When the (100) surface of BaAg2Sn2 (I4/mmm) (9.6 Å film) is calculated with MS-B86bl, the work function is 3.54 eV. We ran DFT-HSE06 on Al3PAs2 (Cmc21, #36) and found that its theoretical smallest direct gap is 2.755 eV.